Calculated properties

BaSr2CaSe4 (P2/m), -3% uniaxial strain along [100] by DFT (r2SCAN) -> min. optical phonon freq. at Γ (imag. as negative) 62.96 cm⁻¹
LaGe2NbO8 (I-4m2) by DFT-PBEsol -> min. optical phonon freq. at Γ (imag. as negative) 47.60 cm⁻¹, ε∞ (isotropic average) 4.935, lattice thermal conductivity (κxx + κyy + κzz)/3 at 300 K 2.832 W/(m K), 300 K lattice thermal conductivity (LTC) transverse to the c axis 2.716 W/(m K), κL,c(300 K) 3.064 W/(m K), Tr(κL)/3 at 300 K with zero isotopic mass variance 2.836 W/(m K)